First-principles data

CaNbRu2 in P4/mmm, no. 123 / r²SCAN / mean Bader charge on calcium atoms 1.22 e / mean Bader charge on niobium atoms 1.25 e / mean Bader charge on ruthenium atoms -1.24 e
Ba2IrGa6 in P-3m1 / r²SCAN / interband ε_2 at 3 eV 9.7 / interband ε_2 at 5 eV 6.2
Au6SnZn5 in P2/m, no. 10 / r²SCAN / interband ε_2 at 0.5 eV 136 / interband ε_2 at 0.75 eV 82 / interband ε_2 at 1 eV 48 / interband ε_2 at 1.25 eV 29 / interband ε_2 at 1.5 eV 20 / interband ε_2 at 2 eV 16
Ir2La6PdRh in R3, no. 146 / r²SCAN / mean Bader charge on lanthanum atoms 1.21 e / mean Bader charge on rhodium atoms -1.74 e / mean Bader charge on iridium atoms -1.99 e / mean Bader charge on palladium atoms -1.52 e
LiYGa4 in P-6m2 / r²SCAN / mean Bader charge on lithium atoms 0.87 e / mean Bader charge on yttrium atoms 1.56 e / mean Bader charge on gallium atoms -0.61 e
Fe(H2PO4)2·2H2O in P21/c, no. 14 / r2SCAN+U+rVV10 / oxygen 2p occupation number per atom 5.0 / centroid of the occupied O 2p PDOS (E_VBM = 0) -5.27 eV
Ga2La3Sn2 in Immm, no. 71 / r²SCAN / mean Bader charge on lanthanum atoms 1.32 e / mean Bader charge on gallium atoms -0.73 e / mean Bader charge on tin atoms -1.24 e
Cs2AgCu2Br6 in C2/m / r2SCAN+U+rVV10 / net magnetic moment μ 0.00 Bohr magnetons per atom